Relaxed structures from a DFT study of interstitial H near the interface of SiO2 on the polar faces of Al0.25Ga0.75N

They can include metastable forms and reference structures, such as a clean host or a free molecule. Learned potentials proposed many of the starting structures, and made any amorphous part.

A periodic cell (Al20Ga59H7N75O73Si33, net moment 1 μB), relaxed in r2SCAN:
267
Lattice="11.4786 0 0 -0.4415 11.4701 0 0.8757 -0.6175 24.9292" pbc="T T T"
N 8.505 7.187 0.444
N 2.298 8.862 0.458
N 4.618 11.076 0.574
N 9.403 4.172 0.673
N 6.242 4.914 0.747
N 3.291 5.737 0.71
N 0.163 6.467 0.688
N 5.424 7.944 0.673
N 1.026 3.411 0.835
N 10.75 9.582 0.829
N 7.785 10.328 0.813
N 1.875 0.438 0.852
N 10.368 1.15 0.916
N 7.223 1.916 0.86
N 4.123 2.715 0.957
Ga 8.033 5.428 1.232
Ga 10.288 7.731 1.206
Ga 4.095 9.314 1.21
Ga 6.794 0.093 1.327
Ga 3.734 0.864 1.3
Ga 11.151 4.72 1.321
Ga 1.917 7.052 1.261
Ga 7.226 8.52 1.275
Al 1.042 10.092 1.273
Al 0.587 1.672 1.447
Ga 9.008 2.407 1.391
Ga 2.775 3.995 1.414
Al 5.014 6.191 1.366
Al 9.478 10.87 1.418
Ga 5.905 3.182 1.487
N 8.018 5.464 3.224
N 1.954 7.033 3.246
N 10.258 7.74 3.191
N 7.144 8.498 3.23
N 4.088 9.243 3.205
N 1.08 10.005 3.191
N 6.757 0.099 3.279
N 3.703 0.867 3.276
N 0.61 1.659 3.313
N 8.957 2.417 3.336
N 2.786 4.015 3.346
N 11.153 4.706 3.268
N 4.987 6.235 3.263
N 9.428 10.811 3.294
N 5.89 3.218 3.4
Al 5.405 8.006 3.843
Ga 1.928 0.342 3.878
Ga 10.307 1.138 3.918
Ga 7.19 1.884 3.946
Ga 4.097 2.669 3.927
Ga 1.012 3.451 3.932
Ga 9.372 4.223 3.901
Al 6.297 4.99 3.898
Al 3.24 5.764 3.891
Ga 0.144 6.499 3.853
Ga 8.497 7.238 3.865
Al 2.361 8.783 3.866
Ga 10.764 9.518 3.851
Ga 7.643 10.288 3.892
Ga 4.554 11.036 3.901
N 1.899 0.348 5.831
N 9.409 4.221 5.85
N 6.285 4.984 5.792
N 3.194 5.771 5.789
N 0.154 6.465 5.83
N 8.491 7.258 5.818
N 5.379 8.047 5.753
N 2.369 8.764 5.791
N 10.746 9.523 5.808
N 10.289 1.124 5.857
N 7.157 1.847 5.883
N 4.07 2.663 5.866
N 0.962 3.457 5.862
N 7.593 10.326 5.852
N 4.565 11.022 5.866
Ga 8.943 2.405 6.438
Ga 2.744 3.978 6.45
Al 11.148 4.707 6.422
Al 1.899 7.009 6.391
Ga 10.267 7.748 6.43
Al 4.102 9.272 6.44
Ga 9.397 10.792 6.431
Al 6.727 0.098 6.465
Ga 3.668 0.853 6.468
Ga 0.583 1.643 6.469
Ga 5.854 3.192 6.457
Ga 8.042 5.472 6.472
Ga 4.968 6.266 6.474
Ga 7.14 8.521 6.46
Ga 1.025 10.037 6.468
N 11.134 4.679 8.306
N 1.895 7 8.281
N 4.128 9.245 8.349
N 6.709 0.113 8.36
N 3.625 0.894 8.42
N 0.603 1.605 8.423
N 8.926 2.385 8.364
N 5.803 3.219 8.408
N 2.754 3.938 8.388
N 7.979 5.443 8.421
N 10.225 7.753 8.39
N 7.097 8.494 8.42
N 9.395 10.773 8.376
N 5.002 6.265 8.45
N 1.009 10.092 8.467
Al 4.055 2.683 8.936
Ga 0.122 6.468 8.872
Al 1.915 0.396 9.031
Ga 10.264 1.108 8.968
Ga 7.146 1.91 9
Ga 0.976 3.429 9.039
Ga 9.364 4.176 8.972
Ga 3.203 5.725 9.04
Ga 8.442 7.231 9.049
Ga 2.36 8.751 8.985
Ga 10.696 9.512 9.038
Ga 7.603 10.293 8.981
Ga 4.509 11.046 9.039
Al 6.246 4.954 9.052
Al 5.385 8.023 9.11
N 4.008 2.714 10.78
N 0.229 6.506 10.778
N 10.25 1.111 10.875
N 9.362 4.116 10.886
N 2.355 8.749 10.931
N 7.639 10.3 10.892
N 1.916 0.411 10.986
N 7.179 1.918 10.967
N 0.896 3.385 11.016
N 6.227 4.916 10.969
N 3.152 5.751 10.971
N 8.447 7.212 11.01
N 4.49 11.024 11.007
N 5.346 8.082 11.067
N 10.705 9.477 11.141
Ga 1.051 10.05 11.335
Ga 6.73 0.108 11.524
Al 0.496 1.59 11.543
Al 8.946 2.384 11.522
Ga 5.743 3.094 11.498
Ga 11.076 4.753 11.483
Ga 3.761 0.987 11.58
Ga 2.707 3.947 11.639
Ga 8.031 5.376 11.584
Al 1.877 7.003 11.585
Ga 10.26 7.58 11.561
Ga 9.357 10.829 11.553
Ga 4.923 6.225 11.666
Ga 7.169 8.553 11.664
Al 3.997 9.317 11.741
O 10.615 6.124 12.755
O 4.805 1.774 13.069
H 1.679 7.073 13.14
O 11.708 1.102 13.182
O 9.22 2.162 13.208
H 2.708 3.758 13.152
O 6.969 -0.068 13.289
O 8.088 4.862 13.299
O 7.633 8.957 13.401
O 3.411 9.477 13.398
O 5.016 6.106 13.466
O 9.144 11.084 13.659
Si 10.267 1.168 13.901
Si 7.576 10.441 14.019
Si 4.906 1.742 14.714
Si 8.869 5.066 14.664
O 10.27 4.24 14.884
Si 4.3 6.125 14.897
O 9.136 6.644 14.935
Si 3.44 8.951 14.942
O 6.184 2.658 15.13
O 3.343 4.835 15.083
O 3.267 7.359 15.051
O 5.133 0.295 15.353
O 10.52 1.626 15.42
O 3.512 2.271 15.35
O 4.932 9.224 15.509
O 1.11 3.337 15.58
O 7.161 10.586 15.58
Si 11.007 3.139 15.828
Si 2.691 3.578 15.838
O 7.883 4.571 15.842
H 11.324 7.399 15.905
O 2.308 9.583 15.95
Si 5.585 10.597 16.023
O 5.436 6.207 16.069
Si 9.89 7.314 16.194
Si 6.988 3.34 16.346
O 9.265 8.803 16.451
O 11.419 10.18 16.882
O 8.013 2.378 17.153
Si 1.407 9.581 17.299
O 10.557 3.261 17.378
O 2.853 3.853 17.407
O 5.965 4.001 17.406
Si 5.795 5.622 17.533
O 9.67 6.402 17.518
Si 9.931 9.869 17.467
O 5.415 10.668 17.601
O 9.406 -0.352 17.835
O 1.3 8.098 18.014
Si 9.17 2.958 18.171
O 7.101 6.305 18.227
O 1.99 10.62 18.417
O 4.506 5.777 18.489
Si 3.288 4.721 18.686
Si 8.629 5.942 18.666
O 8.722 4.338 18.882
O 10.196 9.152 18.898
Si 5.754 -0.345 19.135
O 2.06 5.688 19.093
O 4.812 0.984 19.24
Si 8.825 0.27 19.252
O 9.316 1.813 19.296
Si 1.588 7.209 19.368
O 7.252 0.125 19.494
O 3.749 3.577 19.727
Si 2.064 -0.219 19.873
O 4.774 9.799 19.945
O 2.365 1.366 19.952
Si 3.861 2.011 20.085
O 9.072 6.668 20.054
O 2.744 8.034 20.149
O 11.739 6.939 20.282
Si 10.301 9.954 20.308
O 11.585 10.923 20.293
O 9.042 10.931 20.491
Si 3.528 9.269 20.848
Si 10.304 7.175 20.985
O 2.549 10.552 20.996
O 10.281 8.753 21.362
O 4.484 2.062 21.567
O 5.834 -0.188 22.109
O 3.782 8.759 22.381
O 10.081 6.439 22.451
Si 5.301 1.219 22.645
O 5.375 4.204 23.239
O 1.621 7.331 23.213
O 6.243 8.653 23.152
O 11.497 4.313 23.283
O 2.776 4.711 23.323
O 10.21 1.949 23.36
O 8.802 4.148 23.377
O 7.416 6.271 23.372
O 1.556 0.909 23.481
O 6.495 1.961 23.458
O 4.703 6.626 23.527
O 8.812 8.341 23.515
Ga 6.032 10.383 23.527
O 8.219 -0.545 23.559
Si 8.984 6.748 23.611
Si 2.728 8.418 23.581
O 10.355 10.382 23.6
O 4.136 0.682 23.726
Ga 7.045 3.757 23.738
Ga 1.224 5.598 23.661
O 1.98 9.879 23.681
Si 10.226 3.49 23.785
Si 4.221 5.094 23.836
Si 6.172 7.251 23.824
Ga 11.288 0.624 23.863
Si 2.721 -0.032 24.014
Si 8.884 9.868 23.966
H 1.932 2.775 24.738
H 11.574 9.067 24.737
H 8.049 1.28 24.764
H 5.096 2.149 24.874

A periodic cell (Al20Ga59H7N75O73Si33, charge +1), relaxed in r2SCAN:
267
Lattice="11.4786 0 0 -0.4415 11.4701 0 0.8757 -0.6175 24.9292" pbc="T T T"
N 8.493 7.177 0.45
N 2.286 8.853 0.469
N 4.602 11.066 0.579
N 9.389 4.165 0.686
N 3.276 5.731 0.719
N 0.151 6.46 0.696
N 5.411 7.934 0.68
N 1.011 3.405 0.846
N 6.229 4.907 0.759
N 10.737 9.57 0.838
N 7.769 10.314 0.821
N 1.86 0.429 0.861
N 10.353 1.142 0.929
N 7.207 1.908 0.869
N 4.104 2.71 0.968
Ga 8.019 5.421 1.238
Ga 10.273 7.719 1.21
Ga 4.081 9.303 1.211
Ga 6.779 0.082 1.323
Ga 3.72 0.856 1.297
Ga 11.136 4.714 1.327
Ga 1.902 7.044 1.266
Ga 7.212 8.507 1.276
Al 1.028 10.082 1.275
Ga 8.992 2.4 1.395
Ga 2.758 3.991 1.422
Al 4.998 6.182 1.372
Al 9.464 10.859 1.417
Al 0.573 1.665 1.45
Ga 5.889 3.174 1.488
N 8 5.453 3.238
N 10.241 7.724 3.203
N 7.126 8.482 3.238
N 4.069 9.228 3.214
N 1.063 9.99 3.201
N 6.737 0.085 3.281
N 3.687 0.856 3.28
N 0.593 1.65 3.321
N 8.937 2.407 3.345
N 11.134 4.696 3.282
N 4.965 6.223 3.274
N 1.934 7.019 3.258
N 9.412 10.795 3.299
N 5.869 3.207 3.406
N 2.765 4.006 3.36
Al 5.386 7.991 3.845
Ga 1.912 0.329 3.87
Ga 10.288 1.125 3.906
Ga 7.166 1.87 3.939
Ga 4.077 2.658 3.924
Ga 0.992 3.442 3.938
Ga 9.354 4.212 3.905
Al 6.276 4.978 3.899
Al 3.219 5.755 3.902
Ga 0.127 6.486 3.861
Ga 8.481 7.226 3.87
Al 2.342 8.766 3.871
Ga 10.746 9.501 3.85
Ga 7.622 10.273 3.882
Ga 4.535 11.022 3.895
N 1.881 0.33 5.83
N 6.258 4.97 5.801
N 3.167 5.76 5.81
N 8.474 7.243 5.837
N 5.356 8.028 5.761
N 2.346 8.738 5.807
N 10.724 9.5 5.82
N 7.567 10.307 5.848
N 10.267 1.106 5.851
N 7.127 1.83 5.88
N 4.045 2.65 5.871
N 0.937 3.444 5.88
N 9.386 4.206 5.867
N 0.131 6.446 5.853
N 4.539 11.003 5.867
Ga 0.56 1.62 6.45
Ga 8.914 2.38 6.416
Ga 2.724 3.964 6.45
Al 11.124 4.693 6.434
Al 1.868 6.99 6.42
Ga 10.251 7.726 6.444
Al 4.08 9.254 6.437
Ga 9.37 10.775 6.408
Al 6.701 0.078 6.452
Ga 3.649 0.839 6.457
Ga 5.829 3.176 6.451
Ga 8.012 5.456 6.466
Ga 4.942 6.25 6.481
Ga 7.116 8.507 6.451
Ga 1.009 10.019 6.454
N 8.889 2.351 8.345
N 11.102 4.655 8.345
N 1.843 6.972 8.332
N 6.682 0.088 8.352
N 3.608 0.88 8.416
N 0.577 1.574 8.412
N 5.775 3.201 8.411
N 2.728 3.926 8.399
N 7.944 5.423 8.431
N 10.213 7.728 8.434
N 7.069 8.475 8.42
N 4.103 9.223 8.352
N 9.363 10.755 8.359
N 4.969 6.245 8.472
N 0.996 10.073 8.461
Ga 10.233 1.087 8.938
Al 4.03 2.668 8.935
Ga 9.313 4.135 8.931
Ga 0.088 6.419 8.939
Al 1.902 0.372 9.007
Ga 7.107 1.883 8.984
Ga 0.961 3.387 9.004
Ga 8.405 7.214 9.023
Ga 2.34 8.734 8.988
Ga 10.683 9.526 8.995
Ga 7.576 10.274 8.968
Ga 4.485 11.027 9.025
Al 6.209 4.927 9.061
Ga 3.172 5.708 9.067
Al 5.358 8.006 9.111
N 3.968 2.71 10.782
N 9.239 4.026 10.846
N 10.22 1.102 10.85
N 0.217 6.705 10.904
N 2.361 8.756 10.937
N 7.615 10.277 10.882
N 1.917 0.382 10.961
N 7.12 1.873 10.953
N 0.895 3.3 10.991
N 6.194 4.885 10.993
N 3.116 5.742 11.01
N 8.419 7.196 11.014
N 4.467 11.014 11
N 5.325 8.07 11.075
N 10.687 9.561 11.123
Ga 1.054 10.042 11.336
Ga 10.166 7.749 11.425
Ga 6.696 0.072 11.517
Al 0.491 1.504 11.505
Al 8.862 2.298 11.495
Ga 5.701 3.053 11.54
Ga 3.745 0.977 11.559
Ga 10.919 4.306 11.563
Ga 7.985 5.358 11.56
Ga 9.311 10.849 11.552
Ga 2.685 3.932 11.662
Ga 4.905 6.214 11.684
Al 1.927 7.052 11.665
Ga 7.131 8.549 11.679
Al 3.99 9.325 11.75
O 11.053 6.026 12.165
O 4.861 1.822 13.044
O 11.72 1.066 13.154
O 9.277 2.198 13.169
H 2.627 3.728 13.17
H 1.691 7.145 13.21
O 6.975 -0.083 13.279
O 8.311 4.946 13.255
O 7.663 8.957 13.395
O 3.4 9.511 13.399
O 5.06 6.143 13.478
O 9.139 11.107 13.642
Si 10.29 1.174 13.888
Si 7.584 10.439 14.024
Si 4.987 1.806 14.7
Si 9.001 5.127 14.662
O 10.384 4.259 14.835
Si 4.33 6.17 14.909
O 9.347 6.693 14.882
O 3.295 7.401 15.048
Si 3.452 8.995 14.95
O 6.268 2.741 15.062
O 3.37 4.878 15.066
O 3.598 2.327 15.337
O 5.219 0.369 15.354
O 10.56 1.648 15.394
O 4.949 9.286 15.487
O 1.183 3.322 15.575
O 7.192 10.597 15.584
Si 11.081 3.147 15.816
Si 2.755 3.614 15.84
O 7.969 4.648 15.797
H 11.439 7.479 15.978
O 2.329 9.62 15.963
Si 5.616 10.639 16.035
O 5.461 6.264 16.079
Si 9.996 7.37 16.202
Si 7.066 3.411 16.295
O 9.326 8.843 16.428
O 11.455 10.231 16.91
O 8.081 2.431 17.087
Si 1.438 9.619 17.324
O 10.612 3.288 17.354
O 2.912 3.896 17.403
O 6.033 4.05 17.355
Si 5.839 5.663 17.535
O 9.716 6.435 17.494
Si 9.961 9.907 17.471
O 5.426 10.695 17.608
O 9.422 -0.323 17.827
O 1.328 8.136 18.035
Si 9.217 2.988 18.142
O 7.15 6.347 18.21
O 2.035 10.652 18.435
O 4.564 5.789 18.508
Si 8.677 5.976 18.649
Si 3.33 4.751 18.7
O 8.768 4.37 18.843
O 10.202 9.174 18.897
Si 5.771 -0.319 19.148
O 2.103 5.723 19.092
Si 8.847 0.3 19.247
O 4.831 1.009 19.255
O 9.337 1.844 19.267
Si 1.619 7.239 19.385
O 7.274 0.155 19.489
O 3.773 3.598 19.736
Si 2.088 -0.195 19.89
O 2.377 1.392 19.964
O 9.112 6.686 20.041
O 4.795 9.824 19.956
Si 3.874 2.032 20.101
O 2.773 8.061 20.167
O 11.77 6.961 20.298
Si 10.316 9.971 20.31
O 11.611 10.927 20.294
O 9.511 -0.504 20.486
Si 3.552 9.298 20.869
Si 10.329 7.191 20.993
O 2.573 10.582 21.018
O 10.289 8.77 21.365
O 4.484 2.075 21.589
O 5.833 -0.181 22.115
O 3.789 8.781 22.404
O 10.085 6.443 22.451
Si 5.294 1.22 22.661
O 5.369 4.206 23.248
O 1.626 7.321 23.214
O 6.245 8.646 23.159
O 11.489 4.306 23.296
O 2.766 4.7 23.332
O 10.192 1.944 23.375
O 8.795 4.155 23.389
O 7.408 6.264 23.375
O 1.542 0.904 23.494
O 6.485 1.96 23.483
O 4.689 6.625 23.534
O 8.81 8.331 23.519
Ga 6.021 10.374 23.528
O 8.208 -0.553 23.571
Si 8.979 6.736 23.609
Si 2.725 8.415 23.587
O 10.345 10.375 23.62
O 4.126 0.671 23.735
Ga 7.037 3.758 23.745
Ga 1.217 5.592 23.665
O 1.963 9.869 23.694
Si 10.215 3.486 23.795
Si 4.21 5.09 23.842
Si 6.163 7.242 23.828
Ga 11.273 0.619 23.87
Si 2.708 -0.041 24.02
Si 8.872 9.857 23.973
H 1.917 2.772 24.749
H 11.561 9.053 24.746
H 8.033 1.274 24.772
H 5.078 2.149 24.885

A periodic cell (Al20Ga59H7N75O73Si33, charge -1), relaxed in r2SCAN:
267
Lattice="11.4786 0 0 -0.4415 11.4701 0 0.8757 -0.6175 24.9292" pbc="T T T"
N 8.504 7.179 0.438
N 2.295 8.857 0.46
N 4.613 11.068 0.581
N 9.399 4.163 0.673
N 6.239 4.904 0.748
N 3.287 5.729 0.709
N 0.161 6.46 0.685
N 5.421 7.933 0.674
N 1.021 3.401 0.836
N 10.746 9.575 0.829
N 7.78 10.318 0.815
N 1.87 0.429 0.852
N 10.363 1.141 0.918
N 7.219 1.906 0.866
N 4.117 2.706 0.961
Ga 8.03 5.421 1.236
Ga 10.284 7.722 1.211
Ga 4.091 9.303 1.217
Ga 6.79 0.083 1.337
Ga 3.728 0.854 1.311
Ga 11.146 4.712 1.324
Ga 1.912 7.044 1.266
Ga 7.224 8.509 1.279
Al 1.037 10.084 1.28
Ga 9.004 2.399 1.399
Ga 2.769 3.986 1.418
Al 5.01 6.18 1.371
Al 9.473 10.861 1.424
Al 0.582 1.662 1.454
Ga 5.9 3.172 1.492
N 8.009 5.451 3.223
N 1.946 7.02 3.244
N 10.249 7.726 3.189
N 7.136 8.484 3.23
N 4.08 9.229 3.207
N 1.071 9.992 3.192
N 6.749 0.084 3.284
N 3.693 0.853 3.281
N 0.601 1.644 3.316
N 8.95 2.403 3.339
N 2.776 4.002 3.346
N 11.144 4.693 3.266
N 4.978 6.221 3.264
N 9.42 10.797 3.296
N 5.88 3.204 3.401
Ga 1.916 0.327 3.892
Ga 10.299 1.123 3.931
Ga 4.086 2.657 3.937
Ga 1.001 3.437 3.94
Ga 9.364 4.209 3.91
Al 6.288 4.976 3.905
Al 3.23 5.75 3.898
Ga 0.134 6.485 3.861
Ga 8.489 7.223 3.874
Al 5.396 7.991 3.851
Al 2.351 8.77 3.874
Ga 10.755 9.502 3.861
Ga 7.636 10.272 3.904
Ga 4.545 11.022 3.911
Ga 7.181 1.87 3.954
N 1.882 0.328 5.839
N 6.271 4.965 5.793
N 3.18 5.752 5.789
N 0.141 6.446 5.826
N 8.479 7.238 5.819
N 5.366 8.03 5.755
N 2.355 8.748 5.791
N 10.732 9.501 5.81
N 10.277 1.102 5.864
N 7.143 1.828 5.883
N 4.053 2.645 5.869
N 0.947 3.439 5.864
N 9.396 4.203 5.851
N 7.582 10.306 5.856
N 4.551 11.004 5.87
Ga 8.93 2.385 6.449
Al 11.135 4.692 6.438
Al 1.883 6.991 6.401
Al 4.087 9.252 6.448
Al 6.715 0.078 6.474
Ga 3.651 0.835 6.479
Ga 0.568 1.627 6.489
Ga 5.839 3.172 6.466
Ga 2.725 3.961 6.465
Ga 8.028 5.453 6.486
Ga 4.952 6.246 6.484
Ga 10.256 7.726 6.45
Ga 7.13 8.499 6.473
Ga 1.006 10.015 6.487
Ga 9.388 10.767 6.451
N 11.116 4.66 8.309
N 1.878 6.98 8.274
N 6.694 0.089 8.362
N 3.602 0.87 8.425
N 0.584 1.586 8.436
N 8.909 2.355 8.364
N 5.78 3.192 8.407
N 2.728 3.917 8.396
N 7.957 5.417 8.424
N 10.208 7.722 8.393
N 7.082 8.468 8.424
N 4.109 9.224 8.351
N 9.383 10.738 8.389
N 4.981 6.243 8.453
N 0.983 10.065 8.476
Al 4.029 2.663 8.946
Ga 0.111 6.447 8.931
Al 1.891 0.366 9.045
Ga 10.245 1.078 8.982
Ga 7.128 1.889 9.012
Ga 9.351 4.152 8.986
Ga 3.174 5.708 9.047
Ga 2.336 8.723 8.995
Ga 7.588 10.267 8.993
Ga 4.492 11.024 9.041
Ga 0.943 3.418 9.075
Al 6.222 4.925 9.062
Ga 8.433 7.203 9.074
Al 5.367 8.002 9.115
Ga 10.672 9.462 9.089
N 3.972 2.689 10.783
N 0.167 6.45 10.802
N 10.229 1.07 10.884
N 9.323 4.069 10.878
N 2.324 8.717 10.936
N 7.619 10.271 10.9
N 1.892 0.373 10.993
N 7.152 1.887 10.967
N 0.857 3.365 11.046
N 6.172 4.879 10.964
N 3.11 5.734 10.976
N 8.409 7.173 11.019
N 4.471 11.003 11.005
N 5.318 8.067 11.063
N 10.674 9.405 11.182
Ga 1.009 10.008 11.361
Ga 6.714 0.08 11.529
Al 0.474 1.565 11.547
Al 8.92 2.353 11.522
Ga 5.712 3.059 11.538
Ga 3.737 0.962 11.567
Ga 2.669 3.927 11.647
Ga 11.011 4.752 11.583
Ga 7.989 5.327 11.593
Al 1.803 6.967 11.572
Ga 9.349 10.78 11.567
Ga 4.888 6.205 11.652
Ga 10.22 7.4 11.704
Ga 7.152 8.518 11.671
Al 3.963 9.298 11.732
O 10.253 5.885 12.912
O 4.862 1.798 13.038
H 1.561 7.061 13.131
O 11.701 1.072 13.185
O 9.212 2.146 13.207
H 2.724 3.762 13.164
O 6.955 -0.093 13.295
O 7.941 4.845 13.309
O 7.623 8.944 13.404
O 3.362 9.539 13.38
O 4.964 6.17 13.452
O 9.138 11.074 13.668
Si 10.263 1.163 13.906
Si 7.577 10.427 14.021
Si 9.098 5.191 14.396
Si 5.022 1.827 14.685
O 10.438 4.256 14.777
Si 4.278 6.208 14.891
O 9.126 6.745 14.941
Si 3.422 9.027 14.927
O 6.321 2.74 14.996
O 3.239 7.439 15.04
O 3.317 4.929 15.121
O 3.639 2.373 15.323
O 5.221 0.405 15.392
O 10.54 1.643 15.413
O 4.917 9.314 15.467
O 1.188 3.278 15.606
O 7.184 10.588 15.587
O 8.169 4.598 15.709
Si 11.062 3.161 15.786
Si 2.748 3.615 15.843
H 11.344 7.49 15.874
O 5.431 6.343 16.043
O 2.314 9.663 15.958
Si 5.611 10.65 16.023
Si 7.171 3.458 16.173
Si 9.911 7.374 16.173
O 9.282 8.863 16.459
O 11.439 10.241 16.901
O 8.062 2.431 17.081
O 6.098 4.103 17.213
O 10.606 3.307 17.338
Si 1.421 9.631 17.309
O 2.922 3.861 17.419
Si 5.868 5.688 17.454
O 9.762 6.482 17.524
Si 9.948 9.92 17.47
O 5.432 10.671 17.606
O 9.421 -0.303 17.835
O 1.328 8.14 18.012
Si 9.203 3.01 18.104
O 7.167 6.382 18.157
O 2.007 10.653 18.442
O 4.609 5.762 18.469
Si 8.683 5.992 18.618
Si 3.363 4.75 18.678
O 8.761 4.389 18.831
O 10.219 9.208 18.905
Si 5.778 -0.319 19.131
O 2.144 5.739 19.081
Si 8.846 0.332 19.242
O 4.83 1.005 19.241
O 9.324 1.876 19.257
Si 1.621 7.244 19.36
O 7.273 0.162 19.494
O 3.794 3.61 19.744
Si 2.086 -0.183 19.896
O 2.385 1.403 19.965
O 9.096 6.696 20.035
O 4.8 9.829 19.956
Si 3.886 2.039 20.086
O 2.76 8.081 20.155
O 11.768 6.964 20.275
Si 10.316 9.997 20.317
O 11.615 10.95 20.335
O 9.514 -0.472 20.488
Si 3.552 9.306 20.859
Si 10.323 7.2 20.967
O 2.584 10.597 21.017
O 10.289 8.778 21.355
O 4.503 2.069 21.574
O 5.84 -0.191 22.122
O 10.091 6.455 22.435
O 3.793 8.776 22.391
Si 5.304 1.216 22.653
O 5.376 4.203 23.24
O 1.634 7.325 23.208
O 6.249 8.649 23.16
O 11.493 4.314 23.284
O 2.776 4.706 23.321
O 10.212 1.947 23.357
O 8.801 4.146 23.373
O 7.42 6.269 23.367
O 1.552 0.905 23.484
O 6.497 1.957 23.471
O 4.703 6.623 23.525
O 8.815 8.339 23.511
Ga 6.03 10.377 23.54
O 8.218 -0.549 23.562
Si 8.991 6.746 23.599
Si 2.733 8.418 23.582
O 10.352 10.38 23.604
O 4.132 0.681 23.726
Ga 7.045 3.753 23.743
Ga 1.225 5.595 23.662
O 1.975 9.875 23.68
Si 10.224 3.487 23.786
Si 4.22 5.09 23.837
Si 6.175 7.244 23.827
Ga 11.284 0.621 23.869
Si 2.718 -0.037 24.015
Si 8.883 9.863 23.97
H 1.927 2.763 24.74
H 11.57 9.06 24.738
H 8.044 1.269 24.77
H 5.091 2.137 24.879
